First-principles data

We ran LDA on Mo3Nb [Cmmm] and found that its density of states within about 0.2 eV of the Fermi level is 0.500 states/eV per atom and its mean Fermi velocity is 7.309 10⁵ m/s.
When rock-salt ZrN [Fm-3m] (-2.25% biaxial strain in the (001) plane) is calculated with WC, the density of states within about 0.2 eV of the Fermi level is 0.311 states/eV per atom, the mean Fermi velocity is 10.63 10⁵ m/s, the energy relative to the unstrained cell is 26.01 meV/atom and the mean in-plane stress, positive in tension is -16.76 GPa.
When AuGeLu [P6_3mc] (at 4 GPa) is calculated with r²SCAN (remark: doubtful), the density of states within about 0.2 eV of the Fermi level is 0.104 states/eV per atom.
We ran PBEsol on Li2Sn [P6_3/mmc] (on the lattice of Ti2Sn) and found that its density of states within about 0.2 eV of the Fermi level is 0.277 states/eV per atom.
We ran PBEsol on C2NbV [P3m1] (on the lattice of NbSiC2) and found that its density of states within about 0.2 eV of the Fermi level is 0.801 states/eV per atom, its mean Fermi velocity is 3.302 10⁵ m/s, its Drude plasma energy (mean over directions) is 4.926 eV, its Drude plasma energy (in the basal plane) is 3.929 eV, its Drude plasma energy (along c) is 6.475 eV and its resistivity times mean free path, ρλ (mean over directions) is 7.867 10⁻¹⁶ Ω m².
When hcp hafnium (-1% biaxial strain in the (0001) plane) is calculated with PBE, the density of states within about 0.2 eV of the Fermi level is 0.795 states/eV per atom, the mean Fermi velocity is 3.904 10⁵ m/s, the energy relative to the unstrained cell is 3.069 meV/atom and the mean in-plane stress, positive in tension is -2.154 GPa.
We ran PBE on Ge2TiW [P4mm] and found that its density of states within about 0.2 eV of the Fermi level is 0.530 states/eV per atom and its mean Fermi velocity is 4.713 10⁵ m/s.
When Sb2GaP2As [I-4m2] (on the lattice of In2GaP2As) is calculated with PBEsol, the density of states within about 0.2 eV of the Fermi level is 0.480 states/eV per atom.